DFT results

crystal & space group & case & method & remark & result \\
\hline
Aurivillius-phase SrBi2Ta2O9 & Cmc21 & In dopant on a Bi site (In_Bi) & r²SCAN & - & distance from the In atom to its nearest neighbour, O (charge 0) 2.14 Å; displacement of the In atom from the lattice site (charge 0) 0.26 Å; distance from the In atom to its nearest neighbour, O (charge -2) 2.46 Å; displacement of the In atom from the lattice site (charge -2) 0.31 Å \\
TaN & P-62m & Be dopant on a Ta site (Be_Ta), lowest-energy inequivalent site & RPBE on r2SCAN geometries & not checked against measurements; may not be converged with the cell's size & solution energy (against bulk Be and bulk Ta) 1.79 eV \\
amorphous indium zinc oxide with an atomic In:Zn ratio of 5:1 & - & In atom (bonded to 6 O; 2.69 Å from the defect) at an O vacancy with one H 4.1 Å away (charge +1; as H on metal; the missing O was bonded to 4 In; the metals nearest to the vacant site are In at 2.2 Å, In at 2.3 Å, In at 2.5 Å, In at 2.7 Å and Zn at 2.9 Å) & HSE06 on r2SCAN geometries & such values missed their lab check, which had only other elements; a learned potential made the glass; the sign means little, as η is near 1 & quadrupole coupling C_Q of ¹¹⁵In 129 MHz \\
hafnon (HfSiO4) & - & Si-on-Hf antisite paired with a Si-on-Hf antisite (Si_Hf–Si_Hf), -1 charge state, S = 1/2, symmetry close to C1 & r2SCAN on HSE06 geometries & this charge is never the stable one & net spin on all the Hf atoms 0.00 electrons; net spin on all the O atoms 0.37 electrons; net spin on all the Si atoms 0.63 electrons \\
interstitial H near the interface of SiO2 on Si0.75Ge0.25(110) strained to Si & - & 0.4 Å into the amorphous SiO2 from interface 1, bonded to 1 Si at charge +1, bonded to 1 Si at charge -1 & HSE & one site in one model; its rebonding leaves an atom further out short of a bond; this method missed its lab check & effective correlation energy U (charge 0) -1.05 eV \\
(111) face of bare iridium & - & ordered monolayer of the thiol C6H6S (R-SH → RS* + ½ H2, R = phenyl), surface density 4.49 molecules per nm², 2 in each cell & optB88-vdW on rev-vdW-DF2 geometries & not checked against measurements; a thicker slab probably binds a little more strongly & reaction energy per molecule (from the uncoated surface and the gas, negative if favourable) -1.77 eV \\
α-Al2O3 & R-3c & Zr dopant on an Al site paired with a Mg dopant on an Al site (Zr_Al–Mg_Al), charge +1, spin 1/2, about C1 symmetry, nucleus: Al with 6 O at 1.85 to 1.95 Å, 3.28 Å from the atom with the most spin & r2SCAN on HSE06 geometries & the isotropic part lacks core polarization & isotropic ²⁷Al hyperfine coupling a -9.38 MHz; axial ²⁷Al hyperfine coupling b (A∥ = a + 2b) 0.63 MHz \\
bare wurtzite ZnO(10-10) & - & ligand transfer O* + SOBr2 → O-SOBr* + Br*, which hands Br to a top Zn atom (originally bonded to 3 O), 1.34 nm² cell & ωB97M-V//r2SCAN+rVV10 & not checked against measurements; a higher saddle may lie on the way; a lower path may exist; other bonds change too; the saddle covers only a later part of the step & activation barrier (from the start of the path) 0.07 eV; transition-state energy (relative to the separated reactants) -3.33 eV \\
a-InGaZnO (In:Ga:Zn = 1:3:6) & - & Ga atom (with a share of the trapped electrons; neighbours O at 1.89, 1.92 and 1.93 Å; nearest metal Zn at 2.37 Å; 3.08 Å from the defect) at an O vacancy holding one H (charge -1; as H on metal; the missing O was bonded to 2 Ga and 2 Zn; nearest metals Zn at 1.8 Å, Zn at 2.2 Å, Ga at 2.7 Å, Ga at 3.1 Å and Ga at 3.4 Å) & HSE06 ΔSCF on r2SCAN geometries & not checked against measurements; a learned potential made the glass; it may ionize in a larger cell; metals trap two of the electrons, and in HSE06 such forms are almost never as stable as charge +1; without the cell's charged background, about 0.2 eV higher per unit of positive charge & core-level Ga 2p binding-energy shift (relative to its element's mean in the defect-free film) -0.74 eV \\
polar o-phase (Pca21) Hf0.5Zr0.5O2 (001) film with 6 layers of metal ions and vacuum on both sides & - & P ∥ c, Hf/Zr layer-ordered, 1×2 supercell, passivated by 2 OH⁻ on the +P face and 2 H⁺ on the −P face, 2 Dy_Hf + 1 V_O per 53 Å², dopants in the top cation layer of the +P face & one-shot HSE06 on r2SCAN+rVV10 orbitals and geometries & not checked against measurements; includes a lasting rearrangement of the host; sensitive to the arrangement of H; the k-mesh can miss a band edge; 4f levels left out & ionisation energy (polarization's positive face) 7.20 eV; ionisation energy (polarization's negative face) 6.42 eV; electron affinity (polarization's positive face) 2.09 eV; electron affinity (polarization's negative face) 1.31 eV; calculated band gap (counting any surface states) 5.1 eV \\
4H-SiC & P63mc & S on C's site next to Ti on Si's site, 4H polytype, charge +1, spin 1/2, on the quasi-cubic site of C and the quasi-cubic site of Si, about Cs symmetry, nucleus: S with 3 Si at 2.17 to 2.19 Å and 1 Ti at 2.39 Å, part of the defect, 2.39 Å from the atom with the most spin & PBEsol on HSE06 geometries & not fully relaxed; the isotropic part lacks core polarization & isotropic ³³S hyperfine coupling a -7.85 MHz; axial ³³S hyperfine coupling b (A∥ = a + 2b) 0.14 MHz \\
uncovered (100) face of Si0.5Ge0.5, reconstructed into asymmetric dimers with primitive (2×2) periodicity & - & C atom (bonded to H, 2 C and Hf; one of 5 alike) of intact adsorbed HfCp(NMe2)3, adsorbed at a surface density of 0.82 × 10¹⁴ per cm² & r2SCAN ΔSCF on r2SCAN+rVV10 geometries & its lab check passed, but had no case like this; one random arrangement of the alloy; partly dissociated, with a bond stretched by over 18%; at best metastable, as a reacted form is lower & core-level C 1s binding energy (from the vacuum level of the adsorbate-free surface, calibrated to one measured line) 289.83 eV \\
film of HfO2 on SiO2-covered Si(001) & - & Hf atom (bonded to 7 O at 1.96 to 2.40 Å; 0.3 Å into the amorphous SiO2 from the SiO2/HfO2 interface nearest the channel's lower face) in a stack & HSE06 ΔSCF & atoms' shifts narrowly missed their lab check; one small model of the interface; a final state kept from drawing electrons into an empty level; the frozen core made Hf's shifts 21% too large in test molecules; includes this model's interface dipole & core-level Hf 4f binding-energy shift (relative to the mean line inside the amorphous HfO2) 0.05 eV \\
the reaction Al(CH3)2* → Al(CH3)* + CH3* on Al/Cu-terminated θ-CuAl2(101) & - & - & RPBE//rev-vdW-DF2 & this method puts whole depositions too far uphill & reaction energy (each species adsorbed separately) -0.09 eV \\
a single Ru adatom at a close-packed step of Pt(100) & - & - & transition-state theory on RPBE with r2SCAN+rVV10's prefactor & the same calculation in r2SCAN+rVV10 missed its lab check on barriers & rate per path of hopping on the terrace (25 °C) 3.6e-07 s⁻¹; rate per path of hopping on the terrace (100 °C) 0.0023 s⁻¹; rate per path of hopping on the terrace (250 °C) 51 s⁻¹; rate per path of hopping on the terrace (400 °C) 13000 s⁻¹ \\
Mo & Im-3m & cleavage through a sheet of S on Mo sites in the (100) plane, 2.52 S atoms/nm² (1 per 4 primitive surface cells), charge-neutral supercell, cleaved between atomic layers 1.58 Å apart & r²SCAN & not checked against measurements; r2SCAN probably overstates the clean faces' magnetism & relaxed work of separation (both faces together) 5.57 J/m² \\
2H-MoS2 & P63/mmc & vacancy of Mo next to interstitial H, 2H polytype, at the measured lattice, charge -3, atom: S with 1 H at 1.36 Å and 2 Mo at 2.43 Å, 1.4 Å from the defect & HSE06 ΔSCF on r2SCAN geometries & such values missed their lab check, which had only other elements; an unsure alignment & core-level S 2p binding-energy shift (relative to the perfect crystal) -0.53 eV \\
Rh & Fm-3m & cleavage through a sheet of S on Rh sites in the (111) plane, 4.0 S atoms/nm² (1 per 4 primitive surface cells), charge-neutral supercell, cleaved between atomic layers 2.19 Å apart & r²SCAN & r2SCAN probably overstates the clean faces' magnetism & traction (at a rigid opening of 0.25 Å) 22.8 GPa; traction (at a rigid opening of 0.45 Å) 26.6 GPa; traction (at a rigid opening of 0.9 Å) 20.4 GPa; traction (at a rigid opening of 1.4 Å) 11.6 GPa; traction (at a rigid opening of 2.2 Å) 3.89 GPa \\
α-Ga2O3 (R-3c) doped with Hf on 6.25% of the Ga sites (2.6×10²¹ cm⁻³) & - & neutral dopants arranged periodically, fixed undoped r2SCAN cell, without spin-orbit interaction & TASK on r2SCAN geometries & not checked against measurements & number of free electrons per dopant 1 \\
Ge-doped Zn2SnO4 (P4122), 12.5% Ge_Zn, 3.1×10²¹ cm⁻³ & - & periodically repeated neutral dopants, site with 4 O neighbors and point symmetry 2, r2SCAN lattice constants of the pristine host, no SOC & TASK on r2SCAN geometries & not checked against measurements; another form is close in energy, and other methods may prefer it & shift on doping of the lowest level into which the valence band edge splits -0.042 eV; spectral weight of the lowest level into which the valence band edge splits 44 %; shift on doping of the second-lowest level into which the valence band edge splits 0.009 eV; spectral weight of the second-lowest level into which the valence band edge splits 46 % \\
dissociation of adsorbed HCOOH into adsorbed CHOH and O on Ru(10-15) with 1.8 preadsorbed ethylbenzene molecules per nm² & - & 1.69 nm² cell, PhEt: ethylbenzene & RPBE//rev-vdW-DF2 & any barrier to entering the layer is left out & energy of the transition state relative to the gas-phase reactant 0.59 eV \\
AlN & - & Li dopant on an Al site paired with a B dopant on an Al site (Li_Al–B_Al), charge -1, spin 1/2, about C1 symmetry, nucleus: N with 1 B at 1.60 Å and 2 Al at 1.95 to 1.96 Å, with the most spin & HSE & - & net p spin on the atom (in its PAW sphere) 0.514 electrons \\
α-quartz SiO2 & P3221 & H at an interstitial site paired with a P dopant on a Si site (H_i–P_Si), spin-polarized, total moment 1 μB at charge state +1 and 0 μB at charge state 0, not the lowest-energy structure but a metastable one at charge state +1 & HISS & one charge is never the lowest (negative U); one vibration describes it poorly; such values missed their lab check & Huang Rhys factor (charge +1, from the geometry of charge 0) 74; effective phonon energy (charge +1, along the +1/0 configuration coordinate) 39 meV; Huang Rhys factor (charge 0, from the geometry of charge +1) 45; effective phonon energy (charge 0, along the +1/0 configuration coordinate) 87 meV; emission width at 0 K (electron capture at charge +1) 0.57 eV \\
corundum-type Ga2O3 & - & Sr dopant on a Ga site (Sr_Ga) & r²SCAN & - & unpaired electrons (charge +3) 0.0; unpaired electrons (charge 0) 1; unpaired electrons (charge -1) 0.0 \\